* monoclinic Ba$_2$SrWO$_6$ in C2/m, Ni$_{\mathrm{i}}$: r²SCAN, against HSE06's band edges depth of the donor charge transition level from the CBM 1.18 eV, ionisation energy of the defect's deepest level with respect to the closer band edge 1.50 eV
* hexagonal Cd$_4$Te$_3$Se(10$\bar{1}$0) in P6$_3$mc: DFT-r2SCAN ionization potential (IP) 5.6 eV
* tetragonal CdSb$_2$O$_6$ in P4$_2$/mnm, ion: Cu, by: interstitial, directions: 1: a learned potential (on structures that it relaxed and DFT didn't) E$_m$ (Cu_i, lowest-barrier path, MLIP) 0.83 eV
* cubic Mg$_4$B$_6$O$_{13}$ in I$\bar{4}$3m: HSEsol average volume per atom 9 Å³ per atom